Computed values

According to r2SCAN+rVV10, AsNbS4 in P-6m2 has a N(E) within ~0.2 eV of E_F of 0.635 states/eV per atom.
According to SevenNet-l3i5 (machine-learned potential), Zn3SSeTe in P3m1 (+1.5% biaxial strain in the (11-20) plane) has a volume per atom of 24.8 Å^3/atom.
At the PBEsol level, GeSi2O6 in C222 (-1.5% axial strain in the [001] direction) shows a volume per atom of 14.6 Å^3/atom.
According to r2SCAN, BaPd2P2 in P4/mmm (using the BaPd2As2 cell parameters) has a mean NN distance of 2.628 Å and a mean distance between the phosphorus site and the 5 closest atoms of 2.444 Å.
According to PBE, CaMgAsI in Pmm2 has a θ_D^el of 125.2 K.
Experiment gives TiO2 (phase not stated) a formation enthalpy of -3.264 eV/atom (298 K). According to LAK, alpha-PbO2-type titanium dioxide (remark: doubtful: it includes the strain energy of another functional's geometry) has a ΔH_f of -3.41 eV per atom.
At the WC level, Co2IrPd2Si5 in P4mm shows a N(E) within ~0.2 eV of E_F of 0.565 states/eV per atom.
At the PBEsol level, WMo in Cmmm shows a volume per atom of 15.5 Å^3/atom.
According to PBEsol, Y2HfGeO7 in Cm (+1.6% axial strain in the [010] direction) (remark: without LO-TO splitting) has a highest optical phonon frequency at Γ of 891 cm^-1.
At the PBE level, NaLaZr2O6 in Cm (remark: doubtful: it includes the strain energy of another functional's geometry) shows a ΔH_f of -3.21 eV per atom.
According to PBE, Hf2Zr3O10 in R-3m has a calculated VBM–CBM gap of 3.40 eV.
At the r2SCAN+D3(BJ) level, SbIn2P3 in P-6m2 (on the lattice of SbIn2As3) (remark: doubtful) shows a N(E) within ~0.2 eV of E_F of 0.408 states/eV per atom.